{"compound": "Sn5SSe3Te", "space_group": "I4mm", "method": "SOGGA11", "volume [Å³/atom]": 26.2}
{"compound": "rhombohedral Mg₂Hf₇O₁₆", "space_group": "R-3", "method": "SevenNet-0 (machine-learned potential)", "volume [Å³/atom]": 12.0}